ωB97X-D3(BJ) run on gaseous Zr(MeCp)2(OMe)⁻, singlet, anion of: methoxobis(methylcyclopentadienyl)zirconium (remark: more diffuse functions might bind the anion more) finished: Hirshfeld charge q(Zr) = 0.29 e, Hirshfeld charge on each methylcyclopentadienyl ligand = -0.47 e, net Hirshfeld charge on the methoxide ligand = -0.35 e
r2SCAN meta-GGA run on a-InGaZnO (In:Ga:Zn = 1:1:4), O atom (bonded to 4 Zn; 2.82 Å from the defect) at interstitial H (charge -1; as H on metal; nearest metals Zn at 1.6 Å, Zn at 1.9 Å, Zn at 2.6 Å, Zn at 2.8 Å and Zn at 2.9 Å) (remark: such values missed their lab check; a learned potential made the glass; usually not the lowest form at this charge; includes a lasting rearrangement of the glass) finished: ¹⁷O NMR quadrupolar coupling parameter C_Q = -1.80 MHz, asymmetry ηQ of the quadrupole coupling tensor = 0.88
ωB97M-V//ωB97X-D3(BJ) run on gaseous HfBr(NMe2)3, name: bromotris(dimethylamido)hafnium (remark: not checked against measurements) finished: vertical IP = 8.18 eV, IE_ad = 7.50 eV
RPBE run on Rh [Fm-3m], Mg on Rh's site (remark: the same calculation in PBEsol missed its lab check) finished: isotropic elastic dipole (positive for lattice expansion) = 3.1 eV
BEEF-vdW on rescaled rev-vdW-DF2 geometries run on N-substituted Ru(10-11) (one host atom replaced in the top layer), N displaced from the lattice site after relaxation (remark: the same calculation in rev-vdW-DF2 missed its lab check on pure metals) finished: substitutional incorporation energy (N source: gaseous NH3 minus 3/2 H2, Ru sink: crystalline Ru) = 1.06 eV, E_seg (vs. equivalent site 4.4 Å deep, negative when this site is preferred) = -3.11 eV
optB88-vdW//rev-vdW-DF2 run on ZrAl3 [I4/mmm, #139], (103) surface, outer planes as cut: Zr/Al/Zr/Al at depths of 0.0/0.5/0.9/1.3 Å, axes: 4.0 × 4.0 × 17.3 Å (remark: not checked against measurements) finished: surface energy γ (at mid-range chemical potentials) = 2.3 J/m2
PBE0-D3(BJ)//ωB97X-D3(BJ) run on gaseous BH2(NHMe), name: (methylamino)borane (remark: not checked against measurements) finished: IE_ad = 9.60 eV
r2SCAN meta-GGA run on ferroelectric LiTaO3 [R3c], Cu on Li's site (remark: the spin is unsure) finished: number of unpaired electrons in the +4 charge state = 0.0, number of unpaired electrons in the +3 charge state = 1, number of unpaired electrons in the +2 charge state = 2, number of unpaired electrons in the +1 charge state = 1, number of unpaired electrons in the 0 charge state = 0.0, μ_Cu in the PAW sphere at defect charge state q = +3 = 0.46 μB